DFT results

BiOSc$_2$ (space group P4/nmm, No. 129) by SevenNet-l3i5 (machine-learned potential) => volume 18.9 Å³/atom
Al$_2$BaSr (space group Cmcm, No. 63), (110)-oriented surface, film 8.8 angstroms in thickness by HSE06 => computed band gap 0.00 eV
ScIrGa2, (110) film, about 8 Å thick (on the ordered crystal's own axes) by HSE06 => computed band gap 0.00 eV
Pt$_5$TiV$_4$ (space group P4/mmm, No. 123) by MACE-MPA-0 (machine-learned potential) => volume 14.5 Å³/atom
FeRu3Co2Ni2 (space group Fmm2) by PET-OMat-S (machine-learned potential) => shear modulus (Hill average) 104.3 GPa, Young's modulus (Hill average) 261.5 GPa, highest zone-centre vibration of the computed cell 245.4 cm⁻¹, energy of mixing from Ru2CoNi and Fe2CoNi in the Pmmm structure 3.666 meV/atom, Poisson's ratio (Hill average) 0.253, longitudinal speed of sound in a polycrystal 5.551 km/s
CoPt3CuNi3 (space group C2) by r²SCAN => volume 12.7 Å³/atom
Fe$_9$MnPt$_2$ (space group P4/mmm, No. 123) by PBEsol (remark: doubtful) => density of states within about 0.4 eV of the Fermi level 1.239 states/eV per atom, spin polarisation near the Fermi level -10.94 %, largest spin moment on one atom 2.576 μB
GaGe$_2$MgSr (space group I$\bar{4}$m2, No. 119), (100)-oriented surface, film 6.5 angstroms in thickness by HSE12s => density of states within about 0.2 eV of the Fermi level 0.357 states/eV per atom
NbTa$_4$ (space group I4/m, No. 87), (001)-oriented surface, film 6.6 angstroms in thickness by HISS => density of states within about 0.2 eV of the Fermi level 0.769 states/eV per atom
Mn2N (space group P-31m), neutral Mn vacancy, 27-atom cell by PBEsol => density of states within about 0.4 eV of the Fermi level 0.913 states/eV per atom, spin polarisation near the Fermi level 9.60 %, net spin moment of the cell 28.27 μB, largest spin moment on one atom 1.851 μB
Ca$_4$GeSi$_3$Sr$_4$ (space group I4mm, No. 107) by SevenNet-l3i5 (machine-learned potential) => bulk modulus 33 GPa
Fe3Al (space group Fm-3m), Au substituting for Fe (next to 8 Fe), 1 in 24 by BEEF-vdW => density of states within about 0.4 eV of the Fermi level 0.966 states/eV per atom, spin polarisation near the Fermi level -48.74 %, largest spin moment on one atom 2.429 μB
CuLuSi (space group P6$_3$/mmc, No. 194), Lu-site La, 1/8 substitution by r²SCAN => lattice constant a 4.086 Å, lattice constant c 7.417 Å, mean distance from the doped site to its 12 nearest neighbours 3.083 Å, change in volume per atom 2.958 %
CSi$_6$Sn$_3$ (space group Imm2, No. 44) by MACE-MPA-0 (machine-learned potential) => formation energy 0.30 eV/atom
AgAuO$_4$Sr$_2$ (space group C2/m, No. 12) by vdW-DF3-opt2 => computed widest gap near the Fermi level 1.454 eV, computed gap between filled and empty levels 1.454 eV
InO$_6$SbSr$_2$ (space group C2/m, No. 12), O-site F (3-fold site), 1/18 substitution by r2SCAN+D4 (remark: doubtful: it includes the strain energy of another functional's geometry) => substitution energy 0.23 eV
AlMn$_2$O$_6$, (10$\bar{1}$0) slab, around 8 Å in thickness, indices relative to the ordered structure's axes, outermost Mn exchanged for Fe by PBEsol => net magnetic moment 0.45 μB/atom
Pd$_6$SnTe$_2$ (space group P31m, No. 157), Te-site Se, 1/12 substitution by PBEsol => density of states within about 0.4 eV of the Fermi level 0.435 states/eV per atom
Ti6CuSe2 (space group P-62m) by SevenNet-0 (machine-learned potential) => formation energy -0.57 eV/atom
Pt$_2$S$_8$Se$_2$Sn$_3$ (space group P3m1, No. 156), neutral missing S atom (site 4 of 8), calculated in a cell of 60 atoms by r2SCAN+D3(BJ) => mean outward shift of the defect site's first shell of neighbours 0.034 Å, largest shift of a host atom 0.096 Å
BiN$_2$Sc$_4$Sn (space group P$\bar{6}$m2, No. 187), (11$\bar{2}$0)-oriented surface, film 5.0 angstroms in thickness by r²SCAN => density of states within about 0.2 eV of the Fermi level 0.859 states/eV per atom
Mo$_3$S$_7$SeTa (space group P3m1, No. 156), Se-site As, 1/4 substitution by GFN1-xTB (tight binding) => density of states within about 0.4 eV of the Fermi level 0.359 states/eV per atom
CuGe$_2$P$_3$ (space group Cc, No. 9) by PBEsol => volume 19.0 Å³/atom
Al$_4$Ge$_2$La$_2$Ni (space group I4/mmm, No. 139), (100)-oriented surface, film 8.5 angstroms in thickness by HISS+SOC => work function 3.56 eV